Calculated properties

According to r2SCAN + T-matrix, Ta replacing C (Ta_C) in 4H-silicon carbide (4H polytype, quasi-cubic (k) C site, charge +2, 1 unpaired electron, Ta relaxed off the site) (remark: not checked against measurements; the defect's scattering is probably a little low; a charged defect's resonance can depend on the cell's size; leaves out scattering by the defect's spin or reorientation) has a frequency of the lowest phonon-scattering resonance, sharp or broad, determined from scattering phase shifts of 2.9 THz.

According to r2SCAN-D4/SMD//B3LYP-D4, the reaction of the OH⁻ anion with Si(GeH3)(OH)2–GeH3 (model compound for SiGe) that cleaves the Si–Ge linkage in water (4 further explicit waters, etchant at 1 mol/L, associative path) (remark: this method missed its lab check; the change with temperature is unreliable; ωB97M-V's barriers for Ge and SiGe are far above those from measured etch rates) has a log10 of the per-bond transition state theory rate in s⁻¹ at 80 °C in 1 M etchant of 4.2.

At the r2SCAN with half a core hole level, an O atom (neighbours Ga at 1.87 Å (which has 4 O), Ga at 1.95 Å (6 O), In at 2.14 Å (5 O)) in a-In-Ga-O (cation ratio In:Ga = 1:2) (defect-free, quenched sample 7, 1 eV broadening, energy scale calibrated to ZnO's measured peak) (remark: such values missed their lab check; a learned potential made the glass) shows an O K-edge XANES onset energy at σ = 0.25 Mb of 531.96 eV, an absorption-weighted mean photon energy ⟨E⟩ at the O K edge from 528 to 548 eV of 539.02 eV, an O K-edge XANES peak energy (peak 1 of 4) of 534.6 eV, a hν at the 2nd of 4 O K-edge absorption maxima of 538.0 eV, an O K-edge absorption peak energy (3rd of 4 peaks) of 542.7 eV and a photon energy of the 4th of 4 absorption maxima at the oxygen K edge of 547.0 eV.

At the r2SCAN+rVV10 level, the band of the bend of OH bonded to Al and Si (mixed with the rock of CH3 bonded to Al; the lower in wavenumber of 2 such; one mode per cell) at the reacting site after the step O-SiMe3* + AlMe3 → O-AlMe2* + SiMe4 (earlier: SiMe3(NMe2) binds at O-H and loses NMe2 as HNMe2) on (101) surface of α-cristobalite SiO2 with 4.9 Q³ silanols/nm² (1.6 nm² cell) (remark: such values missed their lab check in r2SCAN+rVV10; the product may have lower forms; less sure, as it couples to atoms that were held) shows a wave number (harmonic) of 556 1/cm and a harmonic wavenumber after deuteration (H → D) of 424 1/cm.

According to r2SCAN-D4/SMD//B3LYP-D4, the aqueous cleavage of the Si-Si bond of SiH(SiH3)2-SiH3 (a cluster model of silicon) by F⁻ (4 further explicit waters, etchant at 1 mol/L, associative path) (remark: this method missed its lab check; the change with temperature is unreliable) has a log10 of the per-bond transition state theory rate in s⁻¹ at 80 °C in 1 M etchant of -5.6.

At the DD-RSH-CAM level, Nb replacing Al (Nb_Al) in rhombohedral aluminum fluoride shows a 0–0 transition energy for hole capture starting from charge state 0 of 8.78 eV, a lattice reorganization energy λ (h⁺ capture, initial q = 0) of 1.56 eV, a mean phonon energy Eph for capture of a hole by the 0 charge state of 88 meV, a lower limit of the Huang-Rhys parameter for hole capture at q = 0 of 17.7, a classical NMP hole-capture barrier (initial charge state 0) of 8.37 eV and a free-to-bound emission peak (radiative hole capture, initial q = 0) of 7.22 eV.

According to CCSD(T)//ωB97X-D3(BJ), gaseous BCl(PH3) (name: chloro(phosphine)boron) (remark: not checked against measurements; a ground state's spin is unsure; the neutral has a lower form; this method's vertical and adiabatic electronic energies are in an impossible order, so at least one is poor) has an AEA (anion rearranges) of 2.97 eV.

According to r2SCAN with HSE06 band edges, Rh replacing Hf (Rh_Hf) in ordered Hf0.5Zr0.5O2 (P-1) (an ordered alloy, in the growth that favours it most, with chemical potentials relative to the elements of -0.32 eV for Rh and -8.85 eV for Hf) (remark: an unsure finite-size correction; not checked against measurements) has a defect formation energy at the valence band maximum (q = -5) of 21.84 eV.

According to PBEsol ΔSCF on r2SCAN+rVV10 geometries, a surface F atom (bonded to Hf; 0.5 Å below the adsorbate-free surface's top heavy atom) beside intact adsorbed AsH3 on fluorinated monoclinic HfO2(-111), with 18.3 F per nm² (coverage 0.76 per nm²) (remark: its lab check passed, but had no case like this; the surface is metastable, as it has a lower form; a bond of the surface opens) has a BE(F 1s) relative to E_vac of the surface prior to adsorption (single-line experimental calibration) of 691.08 eV.

According to DD-RSH-CAM, Sr on Al's site in Al8SbAs7 (F-43m) (an ordered alloy, on the 16e site with 4 As neighbours at a mean 2.48 Å) (remark: may be too deep; a less sure level; this method missed its lab check) has a (0/1-) CTL above the VBM of 0.47 eV and a (0/1-) CTL below the CBM of 1.32 eV.

At the HSE06 on r2SCAN geometries level, a Zn atom (bonded to 4 O; 3.14 Å from the defect) at interstitial H (charge +1; as a hydroxyl; nearest metals Zn at 2.3 Å, Zn at 2.5 Å, Zn at 2.8 Å, Ga at 3.1 Å and Zn at 3.1 Å) in amorphous oxide with a metal composition of In:Ga:Zn = 3:1:2 (remark: such values missed their lab check; a learned potential made the glass) shows an electric quadrupole interaction constant C_Q(⁶⁷Zn) of -20.8 MHz.

At the r2SCAN+rVV10 level, a single Pt adatom on Ag(111) under 1.5% of biaxial tension (remark: not checked against measurements) shows a minimum activation energy for surface diffusion by hopping of 0.060 eV.

At the B2GP-PLYP-D3(BJ)//ωB97X-D3(BJ) level, the gas-phase dissociative electron attachment e⁻ + LaH(tBu)2 → La(tBu)2 + H⁻ (remark: not checked against measurements) shows a thermochemical reaction threshold ΔE(0 K) of 2.30 eV.

At the r2SCAN meta-GGA level, diffusion of the Ni self-interstitial along the coincidence interface of Si-terminated NiSi2(111) with N-terminated TiN(111) (matched at 7:12 surface cells, rotated by 10.9°, TiN strained by -2.8% and -2.8%) (remark: this method missed its lab check; an idealized interface; a path might leave an antisite behind) shows an excess migration barrier over bulk for the easiest direction of -0.40 eV and a migration barrier in the easiest direction minus the bulk's, plus the segregation energy of -1.95 eV.

According to HSE06+D3(BJ), an S vacancy with added 2 F near the interface of amorphous HfO2 on monolayer WS2 (1.5 Å into the monolayer WS2 from interface 1) (remark: one site in one model; a metastable level; includes a wider rearrangement of the stack; involves a charge at which the stack's own anions bond to each other; this method missed its lab check) has a thermodynamic charge transition level ε(+2/+1) relative to the valence band maximum of monolayer WS2 of 0.69 eV.

According to HISS, substitutional P on the Si site with added H near the Si4O5N2/Si(001) interface (3.5 Å into the Si from interface 1) (remark: one site in one model; shallow levels aren't counted; its depth differs with its charge) has a ground-state charge state in the p-type limit (EF at the Si VBM) of 2 e and a stable defect charge at the n-type limit of the Si gap (EF = E_CBM) of 0.00 e.

According to r2SCAN meta-GGA, an In atom (bonded to 6 O at 2.03 to 2.29 Å) in a-In-Ga-O (cation ratio In:Ga = 1:1) (defect-free, quenched sample 8) (remark: such values missed their lab check, which had only other elements; a learned potential made the glass) has a C_Q (e²qQ/h) of ¹¹⁵In of -228 MHz and an asymmetry ηQ of the quadrupole coupling tensor of 0.62.

At the r2SCAN on HSE06 geometries level, interstitial Cr in diamond-cubic Ge (Fd-3m) (at the measured lattice, charge +1, spin 5/2, about Td symmetry, nucleus: Ge with 4 Ge at 2.43 to 2.44 Å, 5.01 Å from the atom with the most spin, mean of 4 alike) shows an integrated spin magnetization in the atom's Voronoi volume of 0.006 electrons.

At the HSE06+D3(BJ) level, a regular Sn-Al bond near the interface of amorphous Al2O3 on SnO(001) (0.7 Å into the SnO from interface 1, at a site bonded to 1 Al + 4 O) (remark: one site in one model; shallow levels aren't counted) shows a stable charge state across the SnO band gap of 0.00 e.

According to HSE06 on r2SCAN+rVV10 geometries, polar orthorhombic (Pca21) HfO2 with Al on 6.25% of the cation sites, Gd on 6.25% of the cation sites and compensating vacancies on 3.12% of the O sites (stress-free, one quasi-random Hf28Al2Gd2O62 cell, lowest unconstrained path found for polarization reversal in 32 formula units) (remark: the polar phase is strongly distorted; the saddle is unconfirmed; 4f levels left out) has a theoretical bandgap (at the transition state) of 5.35 eV.

According to HSE06+D3(BJ)//r2SCAN+rVV10, a 2-atom Co cluster on bare hexagonal La2O3(0001) (lowest form found, unreacted with the surface) (remark: the same calculation in r2SCAN+rVV10 missed its lab check) has an island binding energy per atom with respect to well-separated adatoms (> 0 if bound) of 0.46 eV, an E_detach (one atom to an isolated adatom) of 0.93 eV and an Eb = (E_slab + n E_atom − E_cluster/slab)/n of 1.84 eV.

According to harmonic transition-state theory on rev-vdW-DF2, Hf(NH3)F* → Hf(NH3)* + F* on Hf/N-terminated HfN(100) (remark: this method missed its lab check on barriers) has a log10(kf/s⁻¹) at 200 °C of 0.3, a log10(kf/s⁻¹) at 300 °C of 2.3, a log10(kf/s⁻¹) at 400 °C of 3.8 and a log10(k_rev/s⁻¹) at 300 °C, per site at unit coverages of 7.6.

At the r2SCAN+rVV10 level, the band of the umbrella of CH3 bonded to Si (3 modes per cell) at the reacting site after the step O-H* + SiMe3(NMe2) → O-SiMe3* + HNMe2 on GaAs(110) surface with each top-layer Ga capped by one OH and each top-layer As by one H (1.4 nm² cell) (remark: not checked against measurements; the product may have lower forms) shows an IR intensity per cell from the dynamic dipole normal to the surface of 14 km/mol.

According to PBEsol on r2SCAN geometries, Os diffusion via vacancies in trigonal ditantalum nitride (Ta2N) (P-31m) (on Ta's site, paired with a vacancy of Ta, rich limits set by the pure elements or spontaneous vacancies, ignoring other compounds) (remark: the same calculation in r2SCAN missed its lab check; diffusion in real samples may be far faster) has an activation energy for diffusion including vacancy formation in the tantalum-rich limit of 5.71 eV and an activation energy for diffusion including vacancy formation in the nitrogen-rich limit of 4.12 eV.

According to r2SCAN+rVV10, a 5-atom Sn cluster on Ru(0001), with a full layer of H in fcc hollows (lowest flat-lying form) has a shortest Sn-Sn bond length in the cluster of 3.05 Å, a minimum distance to surface H atoms of 2.12 Å, a Bader charge transfer from the cluster to the support (positive when the cluster loses electrons) of 1.90 e, a cluster net spin magnetic moment from Hirshfeld analysis of 0.0 μ_B and a binding energy of the cluster to the surface, relative to the free cluster in the same frozen geometry (positive if bound) of 8.45 eV.

At the r2SCAN meta-GGA level, an O atom (bonded to 2 Ga and 1 Zn at 1.85 to 1.92 Å) in amorphous oxide with a metal composition of In:Ga:Zn = 1:3:2 (defect-free, quenched sample 8) (remark: such values missed their lab check; a learned potential made the glass) shows a ¹⁷O NMR quadrupolar coupling parameter C_Q of 5.76 MHz and an asymmetry ηQ of the quadrupole coupling tensor of 0.22.

According to r2SCAN with HSE06 band edges, Zn replacing Ti (Zn_Ti) in cubic strontium titanate (remark: the host's gap is unsure; the carriers probably lie mostly on the host's atoms) has a (0/2-) CTL above the VBM of 0.58 eV and a (0/2-) CTL below the CBM of 2.75 eV.

At the HSE06 hybrid DFT level, C on Si's site next to Pt on Si's site in diamond cubic Si (Fd-3m) (in its lowest form at each charge) shows a V_rel (q = -1, EF = VBM) of -28.0 Å^3, a relaxation volume for q = -1, EF at the CBM of -25.1 Å^3, a biaxial strain coefficient of the defect formation energy ((001) plane, tensile positive), lowest value over all orientations, charge state -1, Fermi energy at the valence-band edge of 188 meV/%, a maximum dE_f/dε over defect orientations for biaxial tensile strain in the (001) plane, q = -1, EF at the VBM of 269 meV/%, a strain derivative of the defect formation energy for uniaxial stress along [110] (tensile strain positive), charge state -1, EF at the VBM, minimum over defect orientations of 47 meV/% and a strain coefficient of the formation energy (tension positive) for uniaxial loading along [110] with free lateral relaxation, most positive over orientations, charge -1, Fermi level at EV of 199 meV/%.

According to r2SCAN + one-dimensional multiphonon theory with HSE06 coupling, the Li-Zn pair (Li_Ga–Zn_Ga) in wurtzite gallium nitride (P63mc) (net spin 1 μB at charge 0 and 2 μB at charge -1, in a metastable form at charge -1) (remark: the spin is unsure; such values missed their lab check badly, and real capture can be far faster) has a direct multiphonon electron capture cross-section at 300 K, charge state 0 of 1.4e-16 cm².

At the GGA-PBEsol level, tetragonal zirconium trialuminide (ZrAl3) (I4/mmm) (D023 structure, in tension along [001], other stresses relaxed) (remark: the same calculation in r2SCAN missed its lab check; in r2SCAN an instability sets in before the peak) shows an ideal tensile strength (ITS, first local maximum in true stress) of 21.3 GPa.

At the TASK on r2SCAN geometries level, CdTe (space group F-43m) doped with 4.5×10²⁰ cm⁻³ Cu occupying 3.12% of the Cd sublattice (periodic array of neutral dopants, at the undoped r2SCAN+rVV10 lattice, no spin-orbit coupling) (remark: not checked against measurements) shows a spectral weight retained by the unfolded band at EF of 65 %, a projection of the band onto Cu atoms at the Fermi surface of 22 % and a pre-doping band weight on the replaced atom at EF of 0.5 %.

At the r2SCAN on r2SCAN+rVV10 geometries level, a C atom (in CO2; bonded to 2 O, and to N of the surface) of reacted CO2 (turned into CH2NO2 (with NH2 from the slab, on Al)) on AlN(0001) with 0.75 ML NH2 and 0.25 ML NH3 together capping every top Al atom (coverage 1.00 per nm²) (remark: the slab has an unscreened polarization field; other products may be lower) shows a net Bader charge of the carbon atom in the ground state of 2.15 e.